First-principles data

Crystal	Space group	System	Theory	Remark	Result
Mn₂FeCo	R3m	-	PBEsol+DMFT	-	largest long-lived d-shell local moment in the paramagnetic state 0.710 μ_B; maximum short-time (τ = 0) d-shell moment 2.148 μ_B; ratio of the quasiparticle effective mass to the band mass 1.805
Sr2MnWO6	P21/c	neutral O vacancy (site 1 of 3), 40-atom cell	PBEsol+DMFT	not the ground state	largest long-lived d-shell local moment in the paramagnetic state 4.772 μ_B; maximum short-time (τ = 0) d-shell moment 4.796 μ_B